cubic K2NaFeF6 (space group Fm-3m, #225) / DFT (r2SCAN) / volume per atom: 14.2 Å^3/atom
Mg2Ru3Rh3B4 (space group P6/mmm) / the learned potential PET-MAD, at its own relaxed structure and not DFT's / equilibrium volume predicted by a machine-learned interatomic potential: 12.57 Å^3/atom / MLFF-predicted E_form after MLFF relaxation: -0.366 eV per atom / ΔE_MLIP vs. competing phases (all phases MLIP-relaxed): 145 meV/atom
monoclinic NaSr2OsO6 (space group P21/c, #14) / a test of r²SCAN's magnetic order (no splitting calculated) / HSE06-calculated average altermagnetic (AM) splitting of opposite-spin bands: 0.000 eV
tetragonal stannous chloride (SnCl2) (space group I-4, #82) / r²SCAN+rVV10 / mass density: 2.90 g/cm3 / atomization energy per atom: 3.17 eV per atom; vs observed: SnCl2 (Pnma): cohesive energy 870.6 kJ/mol (standard enthalpy of atomisation at 298 K); SnCl2 (orthorhombic, Pnma): density 3.9 g/cm³
monoclinic Tl2Cu3Pd3O8 (space group C2/c, #15) / a study of an altermagnet's splitting in HSE06 (with r²SCAN+rVV10's k-mesh correction) (remark: from a coarse k-mesh) / HSE06-calculated average altermagnetic (AM) splitting of opposite-spin bands: 0.094 eV
trigonal Tl2C15F2 (space group P321, #150) / r²SCAN+rVV10 / magnetic moment: 0.00 μ_B/atom
triclinic BiCoAsO6 (space group P1, #1) / r²SCAN+U / mass density: 6.58 g/cm3 / energy relative to competing phases: 128 meV/atom
CeMgNi4 (space group F-43m) / DFT (r2SCAN) / magnetic moment: 0.00 μ_B/atom
cubic perovskite BaPaO3 / DFT (r2SCAN) / magnetic moment: 0.00 μ_B/atom
tetragonal Ac2Pt2Pb (space group P4/mbm, #127) / DFT (PBE) / mass density: 12.54 g/cm3 / energy relative to competing phases: -66 meV/atom / atomization energy per atom: 5.25 eV per atom / total DOS at the Fermi energy: 0.50 per eV per atom
cubic CaCu3Ge4O12 (space group Im-3, #204) / DFT (PBE) / magnetic moment: 0.15 μ_B/atom
orthorhombic La6O5I6 (space group Pmm2, #25) / hybrid DFT (HSE06) / theoretical direct gap Eg^dir: 1.64 eV
triclinic PdVF6 (space group P-1, #2) / r²SCAN+U / theoretical direct gap Eg^dir: 1.36 eV
TiFePt2 (space group P4/mmm) / DFT (r2SCAN) / formation energy: -0.76 eV per atom
triclinic K3Gd2Cu2Mo4O20 (space group P1, #1) / DFT (r2SCAN) (remark: the magnetic order is undecided) / maximum local moment m_max: 6.88 Bohr magnetons / saturation magnetisation μ_0M_s: 0.36 T / Fermi-level spin polarization magnitude: 100 % / energy change from FM to the most stable non-FM ordering: 0.0 meV per magnetic atom
CsAuO2 (space group Cmcm) / DFT (PBE) / magnetic moment: 0.00 μ_B/atom